| compound | symmetry | system | functional | result |
|---|---|---|---|---|
| rhombohedral In₅Al₂N₃As₄ | R3m, #160 | - | r2SCAN | density of states within about 0.4 eV of the Fermi energy 0.071 states/eV per atom |
| cubic Sc₂AgGa | Fm-3m, #225 | lead at the gallium position, substitution level 1/8 | HISS | density of states within about 0.4 eV of the Fermi energy 0.452 states/eV per atom |
| W3Mo | I4/mmm | neutral W vacancy (site 3 of 3), 32-atom cell | PBEsol | density of states within about 0.4 eV of the Fermi energy 0.539 states/eV per atom |
| tetragonal La₈Sn₅Te | I-4, #82 | neutral tin vacancy (site 2 of 2), 28-atom simulation cell | HSE06 | density of states within about 0.4 eV of the Fermi energy 0.792 states/eV per atom |
| orthorhombic pentatantalum trisilicide | Fmmm, #69 | palladium at the silicon position (9-fold site), substitution level 1/12 | HSE06 | density of states within about 0.4 eV of the Fermi energy 0.235 states/eV per atom |
| tetragonal Ti₅InGa₂ | I4/mcm, #140 | - | r2SCAN+D3(BJ)-ATM | density of states within about 0.4 eV of the Fermi energy 1.178 states/eV per atom |
| orthorhombic Nb₁₂MoAl₃ | Pmmm, #47 | - | r2SCAN | density of states within about 0.4 eV of the Fermi energy 0.946 states/eV per atom |
| orthorhombic AgCu₄Al₃ | Pmma, #51 | - | r2SCAN | density of states within about 0.4 eV of the Fermi energy 0.226 states/eV per atom |
| hexagonal YScB₄ | P6/mmm, #191 | zirconium at the yttrium position, substitution level 1/9 | rev-vdW-DF2 | density of states within about 0.4 eV of the Fermi energy 0.309 states/eV per atom |
| orthorhombic Nb₃Mo₂Ru | Cmmm, #65 | - | PBEsol | density of states within about 0.4 eV of the Fermi energy 0.584 states/eV per atom; Voigt–Reuss–Hill shear modulus 97.19 GPa; VRH Young's modulus 257.0 GPa; Voigt-Reuss-Hill Poisson ratio ν_VRH 0.322; longitudinal sound speed in the polycrystalline material 6.126 km/s; aggregate shear-wave velocity VS 3.137 km/s |
| orthorhombic Zr₂IrPtSi₂ | Pmn2₁, #31 | - | PBEsol | density of states within about 0.4 eV of the Fermi energy 0.485 states/eV per atom |
| Ca3Cu3Ga6SnSi2 | C2 | - | PBEsol | density of states within about 0.4 eV of the Fermi energy 0.224 states/eV per atom; ΔE_mix vs. Imm2 CaCuGa₂Si and Imm2 CaCuGa₂Sn 1.635 meV/atom |
| hexagonal HfZrCS | P6₃mc, #186 | chlorine at the sulfur position, substitution level 1/8 | HSE06 | density of states within about 0.4 eV of the Fermi energy 0.213 states/eV per atom |
| cubic Laves phase TiCo₂ | - | tin at the cobalt position, substitution level 1/16 | HSE06 | density of states within about 0.4 eV of the Fermi energy 0.869 states/eV per atom |
| tetragonal Sc₈As₃PSb₄ | I4/mmm, #139 | - | r2SCAN | density of states within about 0.4 eV of the Fermi energy 0.136 states/eV per atom; ΔE_mix vs. P4/mmm Sc₂AsSb and P4/mmm Sc₂PSb -0.390 meV/atom |
| monoclinic Hf₅Te₈ | C2/m, #12 | sulfur at the tellurium position (site 1 of 3), substitution level 1/16 | PBEsol | density of states within about 0.4 eV of the Fermi energy 0.447 states/eV per atom |
| monoclinic Ta₄MoSe₁₀ | Cm, #8 | neutral tantalum vacancy (site 1 of 4), 45-atom simulation cell | r2SCAN | density of states within about 0.4 eV of the Fermi energy 0.507 states/eV per atom |
| Ti2VSi6 | C222 | neutral Ti vacancy, 36-atom cell | HSE06 | density of states within about 0.4 eV of the Fermi energy 0.290 states/eV per atom |
| D019 Ti₃In | - | arsenic at the indium position, doped with 25% arsenic | HSE06 | density of states within about 0.4 eV of the Fermi energy 0.624 states/eV per atom |
| hexagonal Ti₅Si₃O | P6₃/mcm, #193 | zirconium at the titanium position (8-fold site), doped with 5% zirconium | PBEsol | density of states within about 0.4 eV of the Fermi energy 0.547 states/eV per atom |
| Mo3B2 | P4/mbm | Al substituting for Mo (6-fold site), 1 in 18 | HSE06 | density of states within about 0.4 eV of the Fermi energy 0.366 states/eV per atom |
| trigonal Hf₄ZrSe₈Te₂ | P3m1, #156 | neutral tellurium-on-selenium antisite defect (site 3 of 8), 45-atom simulation cell | HSE06+D3(BJ) | density of states within about 0.4 eV of the Fermi energy 0.116 states/eV per atom |
| tetragonal Pd₁₄SnSb | P4/mmm, #123 | - | LDA | density of states within about 0.4 eV of the Fermi energy 1.050 states/eV per atom |
| orthorhombic Ti₅NbTa₂C₆ | Amm2, #38 | - | HSE06 | density of states within about 0.4 eV of the Fermi energy 0.231 states/eV per atom; ΔE_mix vs. Cmcm Ti₃TaC₃ and Cmcm Nb₃TaC₃ -17.96 meV/atom |